Task: estimate the DFT (PBEsol) result for Zn diffusion along the Σ5 (310)[001] symmetric tilt grain boundary in fcc Rh (remark: the same calculation in r2SCAN missed its lab check).
Answer: energy barrier for migration along [001] of the pair formed by Zn on a Rh site and a Rh vacancy 0.99 eV, energy barrier for migration along [13̄0] of the pair formed by Zn on a Rh site and a Rh vacancy 1.00 eV and Em^[001] (Zn interstitial/interstitialcy) 1.63 eV

Q: What does RPBE give for diffusion of Zn along the Rh(111)–α-Al₂O₃(0001) coincidence boundary, Al₂O₃ being Al-terminated (periodic interface cell with 3:1 surface cells, 30° between the lattices, Al₂O₃ strain -2.2% × -2.2%) (remark: the same calculation in r2SCAN missed its lab check; an idealized interface; the cell's two interfaces act on each other across the thin layer)?
A: The energy barrier for migration along [1̄01] of the pair formed by Zn on a Rh site and a Rh vacancy is 1.49 eV and the energy barrier for migration along [12̄1] of the pair formed by Zn on a Rh site and a Rh vacancy is 1.49 eV.